Computed values

formula & system & theory & remark & ICOHP_avg,before of retained Pt–Pt back bonds for surface Pt that ends up bonded to 1 added O [eV] & mean ICOHP of remaining platinum–platinum back bonds after the modification at surface Pt attached to 1 added O [eV] \\
\hline
bare Pt(111) following oxygen adsorption, 30.0 × 10¹⁴ cm⁻² O added & 0.80 nm² cell & r2SCAN+rVV10 & a rebuilt layer, which a real surface needn't reach; from a provisional projection; r2SCAN+rVV10's magnetism here may be an artefact & -1.03 & -0.95 \\